Computed values

| compound | symmetry | case | theory | surface energy [J/m²] |
|---|---|---|---|---|
| Rb3As2 | C2/c | (110) surface, 6.3 Å film | MACE-MPA-0 (machine-learned potential) | 0.1 |